Simulation summary

At the transition-state theory on r2SCAN+rVV10 level, the reaction N-H* + PH3 → N-PH2* + H2 on amorphous Si₃N₄, surface groups: 4.3 NH₂/nm² + 4.3 NH/nm² (surface cell area 1.16 nm², p = 10 Pa) (remark: this method missed its lab check on sticking probabilities; its edge-sharing tetrahedra may be unusually reactive; one patch of a glass that a learned potential made; the slab has a lower form) shows a log10 of the net turnover frequency in s⁻¹ at 150 °C, neglecting competing reactions of -24.1, a log10 of the net turnover frequency in s⁻¹ at 250 °C, neglecting competing reactions of -19.4, a log10 of the net turnover frequency in s⁻¹ at 350 °C, neglecting competing reactions of -16.2 and a log10 of the net turnover frequency in s⁻¹ at 450 °C, neglecting competing reactions of -13.9.

According to LAK + Boltzmann transport with a constant relaxation time, Rh₃LaSi₂ [Imma, orthorhombic] (r2SCAN-optimized geometry with lattice parameters c < a < b) (remark: the same calculation in r2SCAN missed its lab check on Hall coefficients for a constant mean free path; so anisotropic that a polycrystal's value can lie far from the mean) has a normal Hall coefficient at 295 K (low field along a, negative for n-type conduction) of 5.34 ×10⁻¹⁰ m³/C, an initial slope dρ_H/dB of the ordinary Hall resistivity for B ∥ b at 295 K (negative if electron-like) of 24.4 ×10⁻¹⁰ m³/C, a low-field ordinary Hall coefficient RH at 295 K for B ∥ c of 24.7 ×10⁻¹⁰ m³/C and an ordinary RH at 295 K (low-field limit, directional average, negative if electron-like) of 18.2 ×10⁻¹⁰ m³/C.